Calculated properties

formula  case  theory  remark  result
gaseous tetraethoxozirconium (Zr(OEt)4)  C atom (bonded to 2 H, O and C; one of 4 alike), isolated molecule  PBEsol ΔSCF on r2SCAN+rVV10 geometries  its lab check passed, but lacked some of these elements  C 1s XPS binding energy on the vacuum scale with single-line experimental calibration 291.77 eV; carbon 1s core-electron binding energy shift (ΔCEBE) from C bonded to 4 H in gaseous CH4 0.93 eV
dissociation of adsorbed CH3N into adsorbed CH3 and N on Ru(0001)  -  harmonic transition-state theory on RPBE//rev-vdW-DF2  -  decadic logarithm of the forward rate coefficient in s⁻¹ at 200 °C -2.1; decadic logarithm of the forward rate coefficient in s⁻¹ at 300 °C 0.6; decadic logarithm of the forward rate coefficient in s⁻¹ at 400 °C 2.5; log10(k_rev/s⁻¹) at 300 °C, per site at unit coverages -0.9
gas-phase reaction CH2CHOH → CH2CO + H2  -  ωB97M-V//PBE0-D3(BJ)  this method missed its lab check on main-group barriers  activation enthalpy at 298 K (one step) 351.7 kJ/mol
GeMe4 adsorbed on α-cristobalite SiO2(101) with 4.9 single silanols per nm²  intact molecule, surface coverage 0.61 nm^-2  HSE06-D3//r2SCAN+rVV10  the same calculation in r2SCAN+rVV10 missed its lab check  binding energy to the surface (negative if bound) -0.51 eV